Computed values

With vdW-DF-cx, we obtain for Sn6NO (R-3, rhombohedral) a density of states within about 0.2 eV of the Fermi level of 0.544 states/eV per atom.
Calculations on AuPd3 (Cmmm) (at 3 GPa) with r2SCAN yield a density of states within about 0.2 eV of the Fermi level of 1.384 states/eV per atom and a mean Fermi velocity of 2.814 10⁵ m/s.
Calculations on delta-Al3Ni2 with rSCAN yield a density of states within about 0.2 eV of the Fermi level of 0.242 states/eV per atom.
With LDA, we obtain for LuScSi (I4/mmm) a density of states within about 0.2 eV of the Fermi level of 1.241 states/eV per atom.
With HSEsol, we obtain for TiAl7 (Fm-3m) a density of states within about 0.2 eV of the Fermi level of 0.534 states/eV per atom, an elastic constant C11 of 142.2 GPa and an elastic constant C12 of 80.64 GPa.
With r²SCAN-L, we obtain for LaZrPd6 (P4/mmm, tetragonal) (+1.5% uniaxial deformation along [100]) a density of states within about 0.2 eV of the Fermi level of 0.196 states/eV per atom, an energy relative to the unstrained cell of 1.720 meV/atom and a uniaxial stress, positive in tension of 2.200 GPa.
Calculations on PdSn3P4 (I-42m, tetragonal) with optB86b-vdW yield a density of states within about 0.2 eV of the Fermi level of 0.098 states/eV per atom.
Calculations on Au5Al3 (Cmmm, orthorhombic) with PBEsol yield a density of states within about 0.2 eV of the Fermi level of 0.248 states/eV per atom.
With AM05, we obtain for Hf4FeCuP2 (Pm, monoclinic) (+1% uniaxial deformation along [001]) a density of states within about 0.2 eV of the Fermi level of 0.628 states/eV per atom.
Calculations on B2 PdAl (Pm-3m, cubic) with LDA yield a density of states within about 0.2 eV of the Fermi level of 0.314 states/eV per atom, a mean Fermi velocity of 9.807 10⁵ m/s, a shear modulus (Hill average) of 56.82 GPa, a Young's modulus (Hill average) of 154.4 GPa, an elastic constant C11 of 218.7 GPa and an elastic constant C12 of 164.1 GPa.
Calculations on MoNiAg2Al6 (Amm2, orthorhombic) with vdW-DF-cx yield a density of states within about 0.2 eV of the Fermi level of 0.336 states/eV per atom.
With optB88-vdW, we obtain for Ta2Ru (C2/m) (+2.4% uniaxial strain along [100]) a density of states within about 0.2 eV of the Fermi level of 0.705 states/eV per atom.